Task: estimate the r2SCAN result for a boron dopant on an arsenic site in cubic ordered In0.25Al0.75As (P-43m, no. 215) (an ordered alloy) (remark: this charge state isn't settled).
Answer: nearest-neighbour B–Al distance, charge state 0 2.17 Å and B off-site displacement, q = 0 0.08 Å